Computed values

Mg2HgSe3 [#156]
functional: r²SCAN
total magnetic moment per atom: 0.00 μ_B/atom

La2ThGeNb2O12 [#15]
functional: r²SCAN
total magnetic moment per atom: 0.00 μ_B/atom